Simulation summary

V48Ga15BC16 (Pmm2), compare: mixture | PBEsol against the same mixture relaxed again | E(compound) − E(competing-phase mixture) in PBEsol: 2 meV atom⁻¹
LaI2Cl (Cmcm), compare: mixture | PBEsol against the same mixture | E(compound) − E(competing-phase mixture) in PBEsol: 10 meV atom⁻¹
CuMo2N3 (P-6m2), compare: mixture | PBEsol against the same mixture relaxed again | E(compound) − E(competing-phase mixture) in PBEsol: 30 meV atom⁻¹
Ba10Au3I17 (P2_1/m), compare: mixture | PBEsol against the same mixture relaxed again | E(compound) − E(competing-phase mixture) in PBEsol: 38 meV atom⁻¹
Mn2WSi (Fm-3m), compare: mixture | PBEsol against the same mixture relaxed again | E(compound) − E(competing-phase mixture) in PBEsol: -66 meV atom⁻¹
Ir2PtGe7 (I4/mmm), compare: mixture | PBEsol against the same mixture relaxed again | E(compound) − E(competing-phase mixture) in PBEsol: 0.0 meV atom⁻¹